First-principles data

rev-vdW-DF2 predicts that Se substituting for S (site 2 of 8) in Hf4ZrS8Te2 (space group P3m1) (1 in 24) (remark: doubtful: it includes the strain energy of another functional's geometry) has an energy of substitution of 0.6 eV.

r2SCAN+D3(BJ) gives an I(Te) center (site 3 of 3) in Ag3VTe4 (space group Pmn2_1) (sublattice concentration 1/16) a net magnetic moment of the simulation cell (spin only) of 1.003 μ_B and a maximum spin magnetic moment on a single atom of 1.703 μ_B.

r²SCAN predicts that a Si(In) center (next to 11 Ag and 1 In) in Ag13In3 (space group Amm2) (sublattice concentration 1/6) has a length of lattice vector a of 8.292 Å, a b of 8.312 Å, a c-axis lattice parameter of 8.312 Å, a ⟨d⟩ from the doped site to its 12 NNs of 2.903 Å and an atomic volume change ΔΩ/Ω0 of -1.260 %.

PBEsol predicts that Na2Cd2AsP (space group P-4m2) has a Hill shear modulus of 27.56 GPa, an E_Hill of 69.37 GPa, a mixing enthalpy with respect to F-43m NaCdAs and F-43m NaCdP of 3.061 meV atom⁻¹, a Poisson's ratio νH in the Hill approximation of 0.258, a longitudinal wave speed cL in a polycrystal of 4.230 km s⁻¹ and a polycrystalline transverse sound velocity of 2.414 km s⁻¹.

PBEsol gives Mg2CdZnSe4 (space group I-42m) a single-crystal elastic constant C13 of 45.20 GPa, a single-crystal elastic constant C33 of 64.88 GPa, a single-crystal elastic constant C44 of 24.43 GPa, a Poisson's ratio νH in the Hill approximation of 0.350, a longitudinal wave speed cL in a polycrystal of 4.149 km s⁻¹ and a polycrystalline transverse sound velocity of 1.995 km s⁻¹.

HSE06 gives a two-dimensional crystal of Ge3S2I2 (space group C2/m) (2-layer-thick film) a calculated band gap Eg of 1.6 eV.

HSE06 predicts that As substituting for Se in Pb3SSeTe (space group P21/m) (1 in 4) has a calculated maximum gap around the Fermi energy of 0.968 eV and a calculated ε(lowest unoccupied) − ε(highest occupied) of 0.000 eV.

SCAN+rVV10 predicts that the (10-10) surface of TiTaAl (space group P63/mmc) (7.9 Å film) (remark: doubtful: it includes the strain energy of another functional's geometry) has a surface energy of 2.7 J m-2.